Q: What does PBE give for NdMg (Pm-3m, No. 221) (remark: 4f moments left out)?
A: The magnetic moment is 0.0 μB/atom.

Task: estimate the r2SCAN result for Zr₂V₃Fe (R-3m, No. 166).
Answer: cell volume per atom 16 Å^3/atom

Q: What does r2SCAN+rVV10 give for Ba(OH)F·H₂O (Cm, No. 8)?
A: The cell volume per atom is 11 Å^3/atom.

Task: estimate the PBE result for BiI₃ (bismuth triiodide) (P4₂2₁2, No. 94).
Answer: mass density 5.80 g/cm³, energy relative to competing phases 195 meV per atom and crystal binding energy relative to isolated atoms 1.91 eV per atom
Measurements on BiI3 (R-3) find a cohesive energy of 1.62 eV per atom (heats of formation). Measurements on BiI3 (trigonal, D0_5 type, R-3) find a density of 5.778 g/cm³.

Task: estimate the HSE06 result for KZnCrO₃ (R3m, No. 160).
Answer: theoretical band gap E_g 4.2 eV

Q: What does r2SCAN give for Mg₂MnGe₂ (Cmcm, No. 63)?
A: The magnetic moment is 0.0 μB/atom.

Q: What does PBE give for Cs₂In₃I₁₁ (C2, No. 5)?
A: The enthalpy of formation is -0.8 eV per atom.

Task: estimate the PBE result for SrMgAu (Pnma, No. 62).
Answer: bulk modulus B_0 40 GPa